Simulation summary

In₂Ga₅Sb₃Te₆ (space group F222) was studied in hybrid DFT (HSE06), where its magnetic moment per atom equals 0.00 Bohr magnetons per atom.